Computed values

* Ti3V2Fe10Sn2Ge2Sb (I4/mmm): r2SCAN atomic volume 13.3 Å³/atom
* cubic FrAu (Pm-3m), (321) surface plane: r2SCAN surface energy σ 0.19 J m-2
* orthorhombic TaSn (Pmmm): r2SCAN calculated E_g 0.00 eV
* tetragonal SrY2NiO5 (P4/mbm): r²SCAN+U atomic volume 12.7 Å³/atom
* Y2ZrO5 (Pnma): r2SCAN atomic volume 11.8 Å³/atom
* Y2TiO7 (C2/m): r²SCAN+rVV10 formation energy per atom -2.90 eV/atom
* tetragonal BaV2Se4 (I422): r2SCAN ρ 4.45 g cm⁻³, energy of cohesion 4.34 eV/atom, D(E_F) 0.258 per eV per atom
* hexagonal SiONH (P-62c): a learned potential, on a structure that the potential relaxed and DFT didn't equilibrium volume V_0 from ML force field relaxation only (no DFT relaxation) 12.48 Å³/atom, E_f (MLIP energy and geometry, not DFT-relaxed) -1.641 eV/atom, MLIP energy above competing phases (MLIP-relaxed structure, no DFT relaxation) 29 meV atom⁻¹